First-principles data

Within r2SCAN, an O atom (bonded to 1 In, 1 Ga and 2 Zn; 3.38 Å from the defect) at interstitial H (charge -1; as H on metal; nearest metals Zn at 1.6 Å, In at 2.0 Å, Zn at 3.2 Å, Zn at 3.3 Å and In at 3.7 Å) in amorphous InGaZnO4 with a low mass density of 5.53 g cm⁻³ (remark: such values missed their lab check; a learned potential made the glass; usually not the lowest form at this charge) is found to have a ¹⁷O quadrupolar coupling constant C_Q of -2.20 MHz and an EFG asymmetry parameter η of 0.84.
Within HSE06 on r2SCAN geometries, an O atom (bonded to 1 In and 2 Ga; 3.08 Å from the defect) at an O vacancy (charge +2; the missing O was bonded to 3 In and 1 Ga; nearest metals In at 2.2 Å, Ga at 2.3 Å, In at 2.5 Å, In at 2.6 Å and Ga at 3.8 Å) in amorphous In-Ga oxide (In:Ga = 1:1) (remark: such values missed their lab check; a learned potential made the glass; the sign means little, as η is near 1) is found to have a ¹⁷O quadrupolar coupling constant C_Q of 4.43 MHz.
Within HSE06 on r2SCAN geometries, an O atom (of a hydroxyl; neighbours Ga at 1.92 Å (which has 5 O), Zn at 2.07 Å (4 O), In at 2.52 Å (5 O); H at 0.992 Å; 0.99 Å from the defect) at interstitial H (charge +1; as a hydroxyl; nearest metals Zn at 2.3 Å, Ga at 2.4 Å, Zn at 2.7 Å, In at 2.8 Å and Ga at 2.9 Å) in amorphous oxide with a metal composition of In:Ga:Zn = 3:1:2 (remark: such values missed their lab check; a learned potential made the glass) is found to have a ¹⁷O quadrupolar coupling constant C_Q of -5.10 MHz and an EFG asymmetry parameter η of 0.52.
Within r2SCAN, an O atom (bonded to 3 In and 1 Zn at 2.11 to 2.27 Å) in amorphous indium-zinc oxide (1:1 In:Zn) (pristine structure from quench run 3) (remark: such values missed their lab check; a learned potential made the glass) is found to have a ¹⁷O quadrupolar coupling constant C_Q of -2.78 MHz and an EFG asymmetry parameter η of 0.50.
Within r2SCAN, an O atom (bonded to 1 Ga and 3 Zn; 3.82 Å from the defect) at an O vacancy holding two H (charge +2; as one H on metal and a hydroxyl; the missing O was bonded to 1 In, 1 Ga and 1 Zn; nearest metals Ga at 1.8 Å, Zn at 2.1 Å, In at 2.1 Å, Ga at 3.0 Å and Zn at 3.6 Å) in amorphous In-Ga-Zn oxide (In:Ga:Zn = 2:1:1) (remark: such values missed their lab check; a learned potential made the glass; includes a lasting rearrangement of the glass) is found to have a ¹⁷O quadrupolar coupling constant C_Q of 3.46 MHz and an EFG asymmetry parameter η of 0.42.
An O atom (bonded to 2 Ga and 1 Zn; 3.62 Å from the defect) at interstitial H (charge +1; as a hydroxyl; nearest metals Ga at 2.3 Å, Zn at 2.5 Å, Zn at 2.9 Å, In at 3.0 Å and In at 3.1 Å) in amorphous oxide with a metal composition of In:Ga:Zn = 2:2:1 was studied in r2SCAN (remark: such values missed their lab check; a learned potential made the glass), where its ¹⁷O quadrupolar coupling constant C_Q equals 5.50 MHz and its EFG asymmetry parameter η equals 0.45.
Within LAK on r2SCAN geometries, an O atom (bonded to 3 Ga; 3.91 Å from the defect) at interstitial H (charge +1; as a hydroxyl; nearest metals Ga at 2.2 Å, Ga at 2.3 Å, Ga at 2.6 Å, Ga at 2.8 Å and Ga at 3.4 Å) in amorphous gallium-zinc oxide (2:1 Ga:Zn) (remark: such values missed their lab check; a learned potential made the glass) is found to have a ¹⁷O quadrupolar coupling constant C_Q of 5.64 MHz.
Within HSE06 on r2SCAN geometries, an O atom (bonded to 1 In and 3 Zn; to 1 In and 2 Zn without the defect; 3.51 Å from the defect) at interstitial H (charge -1; as a hydroxyl; nearest metals Zn at 2.5 Å, Zn at 2.5 Å, In at 2.5 Å, Zn at 2.6 Å and Zn at 2.8 Å) in amorphous indium-zinc oxide (1:2 In:Zn) (remark: such values missed their lab check; a learned potential made the glass; metals trap two of the electrons, and in HSE06 such forms are almost never as stable as charge +1) is found to have a ¹⁷O quadrupolar coupling constant C_Q of 1.66 MHz.
Within LAK on r2SCAN geometries, an O atom (bonded to 1 In and 3 Zn; 2.66 Å from the defect) at an O vacancy holding one H (charge +1; as H on metal; the missing O was bonded to 1 In and 3 Zn; nearest metals In at 2.0 Å, Zn at 2.1 Å, Zn at 2.2 Å, Zn at 2.7 Å and Zn at 3.2 Å) in amorphous oxide with a metal composition of In:Ga:Zn = 3:1:1 (remark: such values missed their lab check; a learned potential made the glass) is found to have a ¹⁷O quadrupolar coupling constant C_Q of 1.82 MHz.
Within LAK on r2SCAN geometries, an O atom (bonded to 3 In and 1 Zn; 2.75 Å from the defect) at an O vacancy holding two H (charge +2; as one H on metal and a hydroxyl; the missing O was bonded to 3 In and 1 Zn; nearest metals In at 1.9 Å, In at 2.3 Å, Zn at 2.6 Å, In at 2.8 Å and In at 3.4 Å) in amorphous In-Ga-Zn oxide (In:Ga:Zn = 10:1:1) (remark: such values missed their lab check; a learned potential made the glass) is found to have a ¹⁷O quadrupolar coupling constant C_Q of 2.16 MHz.
An O atom (bonded to 3 Ga at 1.81 to 2.08 Å) in Ga2O3 in the amorphous phase (pristine structure from quench run 2) was studied in HSE06 on r2SCAN geometries (remark: such values missed their lab check; a learned potential made the glass), where its ¹⁷O quadrupolar coupling constant C_Q equals 5.14 MHz.
Within LAK on r2SCAN geometries, an O atom (bonded to 2 In and 2 Zn; 3.86 Å from the defect) at an O vacancy holding two H (charge +2; as one H on metal and a hydroxyl; the missing O was bonded to 1 In and 3 Zn; nearest metals Zn at 2.0 Å, Zn at 2.3 Å, Zn at 2.4 Å, In at 2.4 Å and Zn at 3.2 Å) in amorphous indium-zinc oxide (1:3 In:Zn) (remark: such values missed their lab check; a learned potential made the glass) is found to have a ¹⁷O quadrupolar coupling constant C_Q of 0.81 MHz.
An O atom (bonded to 1 Ga and 2 Zn; to 1 In, 1 Ga and 2 Zn without the defect; 2.70 Å from the defect) at an O vacancy holding two H (charge 0; as two H on metals; the missing O was bonded to 3 In and 1 Zn; nearest metals In at 2.1 Å, Zn at 2.3 Å, In at 2.5 Å, In at 2.6 Å and Zn at 3.4 Å) in amorphous In-Ga-Zn oxide (In:Ga:Zn = 1:1:2) was studied in LAK on r2SCAN geometries (remark: such values missed their lab check; a learned potential made the glass; includes a lasting rearrangement of the glass), where its ¹⁷O quadrupolar coupling constant C_Q equals 5.23 MHz.
An O atom (bonded to 3 In; to 4 In without the defect; 3.90 Å from the defect) at an O vacancy (charge +2; the missing O was bonded to 4 In; nearest metals In at 2.1 Å, In at 2.2 Å, In at 2.3 Å, In at 2.7 Å and In at 3.5 Å) in In2O3 in the amorphous phase was studied in LAK on r2SCAN geometries (remark: such values missed their lab check; a learned potential made the glass; the structure isn't a minimum in HSE06; includes a lasting rearrangement of the glass), where its ¹⁷O quadrupolar coupling constant C_Q equals -1.91 MHz.
Within r2SCAN, an O atom (bonded to 1 Ga and 2 Zn; to 1 Ga and 3 Zn without the defect; 2.95 Å from the defect) at an O vacancy holding one H (charge +1; as H on metal; the missing O was bonded to 2 Ga and 1 Zn; nearest metals Zn at 1.9 Å, Ga at 2.1 Å, Ga at 2.2 Å, Ga at 3.2 Å and Zn at 3.2 Å) in amorphous gallium-zinc oxide (1:1 Ga:Zn) (remark: such values missed their lab check; a learned potential made the glass) is found to have a ¹⁷O quadrupolar coupling constant C_Q of 4.43 MHz and an EFG asymmetry parameter η of 0.88.
Within r2SCAN, an O atom (bonded to 2 In and 1 Ga; 3.55 Å from the defect) at an O vacancy holding two H (charge +2; as one H on metal and a hydroxyl; the missing O was bonded to 4 In; nearest metals In at 2.1 Å, In at 2.2 Å, In at 2.3 Å, In at 2.7 Å and In at 3.6 Å) in amorphous oxide with a metal composition of In:Ga:Zn = 4:1:1 (remark: such values missed their lab check; a learned potential made the glass; includes a lasting rearrangement of the glass) is found to have a ¹⁷O quadrupolar coupling constant C_Q of 5.58 MHz and an EFG asymmetry parameter η of 0.24.
An O atom (bonded to 1 In, 1 Ga and 1 Zn at 1.82 to 2.21 Å) in amorphous oxide with a metal composition of In:Ga:Zn = 1:1:4 (pristine structure from quench run 2) was studied in LAK on r2SCAN geometries (remark: such values missed their lab check; a learned potential made the glass), where its ¹⁷O quadrupolar coupling constant C_Q equals 4.93 MHz.
Within HSE06 on r2SCAN geometries, an O atom (bonded to 3 In; 3.55 Å from the defect) at interstitial H (charge +1; as a hydroxyl; nearest metals In at 2.4 Å, Zn at 2.5 Å, In at 2.6 Å, Zn at 2.9 Å and In at 3.2 Å) in amorphous In-Zn oxide (In:Zn = 5:1) (remark: such values missed their lab check; a learned potential made the glass) is found to have a ¹⁷O quadrupolar coupling constant C_Q of 6.11 MHz.
An O atom (bonded to 2 In and 1 Ga; 3.17 Å from the defect) at interstitial H (charge +1; as a hydroxyl; nearest metals Zn at 2.5 Å, In at 2.7 Å, Zn at 2.8 Å, Ga at 3.0 Å and Zn at 3.0 Å) in amorphous oxide with a metal composition of In:Ga:Zn = 1:3:2 was studied in LAK on r2SCAN geometries (remark: such values missed their lab check; a learned potential made the glass), where its ¹⁷O quadrupolar coupling constant C_Q equals 3.86 MHz.
An O atom (bonded to 1 In and 2 Ga at 1.85 to 2.23 Å) (the lower in coupling of 2 such) in amorphous oxide with a metal composition of In:Ga:Zn = 1:2:1 (pristine structure from quench run 1) was studied in r2SCAN with semicore states (remark: such values missed their lab check; a learned potential made the glass), where its ¹⁷O quadrupolar coupling constant C_Q equals 4.50 MHz.
Within LAK on r2SCAN geometries, an O atom (bonded to 1 In, 1 Ga and 1 Zn; 2.50 Å from the defect) at interstitial H (charge +1; as a hydroxyl; nearest metals Ga at 2.4 Å, In at 2.4 Å, In at 2.7 Å, Zn at 2.8 Å and Zn at 3.0 Å) in amorphous In-Ga-Zn oxide (In:Ga:Zn = 2:1:2) (remark: such values missed their lab check; a learned potential made the glass; the sign means little, as η is near 1) is found to have a ¹⁷O quadrupolar coupling constant C_Q of -4.49 MHz.
Within r2SCAN, an O atom (bonded to 3 In and 1 Zn; 3.63 Å from the defect) at an O vacancy (charge 0; the missing O was bonded to 2 In and 2 Zn; nearest metals Zn at 1.7 Å, Zn at 1.8 Å, In at 2.4 Å, In at 2.7 Å and Zn at 2.7 Å) in amorphous oxide with a metal composition of In:Ga:Zn = 5:1:3 (remark: such values missed their lab check; a learned potential made the glass) is found to have a ¹⁷O quadrupolar coupling constant C_Q of 1.36 MHz and an EFG asymmetry parameter η of 0.75.